ordered W0.75Mo0.25O2 in Cm, neutral tungsten monovacancy (site 3 of 3), 36-atom host supercell, chemical potentials taken from the elemental phases by r²SCAN+rVV10 (remark: doubtful: it includes the strain energy of another functional's geometry) -> formation enthalpy 0.60 eV
Sr2PtZn3Ga4 in P-4m2, neutral Ga vacancy (site 1 of 3), 30-atom cell, from the pure elements by PET-OMat-S (machine-learned potential) -> formation enthalpy 0.94 eV